Ta$_{3}$Zr$_{3}$GaBi$_{2}$ in P-62m, no. 189 | HSE06 | calculated electronic band gap 0.00 eV
TiTcCoSn in F-43m, no. 216 | HSE06 | calculated electronic band gap 0.77 eV
NiCu$_{2}$(10-11) slab in P-3m1, no. 164, 10.2 Å thick layer | HSE12s | calculated electronic band gap 0.00 eV
CaAgAsO$_{4}$(100) slab in I-4, no. 82, 13.9 Å thick layer | HSE06 | calculated electronic band gap 3.31 eV
ZrNiSi in P4/nmm, no. 129 | HSE06 | calculated electronic band gap 0.00 eV
ilmenite-type CdGeO$_{3}$ | HSE06 | calculated electronic band gap 3.35 eV
La$_{2}$Fe$_{3}$ in P-3m1, no. 164 | PBEsol+SOC | calculated electronic band gap 0.00 eV
Fe2TlSe2 in I4/mmm, (100) surface, 7.2 Å film | HSE12s | calculated electronic band gap 0.00 eV
Li$_{2}$ZnSi(0001) slab in P6$_{3}$/mmc, no. 194, 8.1 Å thick layer | HSE06 | calculated electronic band gap 0.00 eV
Cr$_{3}$Pd$_{2}$(110) slab in I4/mmm, no. 139, 7.8 Å thick layer | HSE06 | calculated electronic band gap 0.00 eV
MgSc2Sn2 in P4/mbm | PBEsol | calculated electronic band gap 0.00 eV
Ge$_{2}$Si(101) slab in I4$_{1}$/amd, no. 141, H-passivated thin film, t = 3.9 Å | PBEsol | calculated electronic band gap 1.90 eV